First-principles data

crystal	case	theory	remark	thermodynamic transition level ε(+3/+1) relative to the valence band maximum of amorphous InGa3Zn2O8 [eV]
V_O–H complex near the a-Al2O3/a-InGa3Zn2O8 interface	0.3 Å into the amorphous InGa3Zn2O8 from interface 1	HISS	one site in one model; the glass itself may hold the carrier; the passivant doesn't stay bonded at the defect; includes a wider rearrangement of the stack; its depth differs with its charge; the same calculation in HSE06 missed its lab check	3.62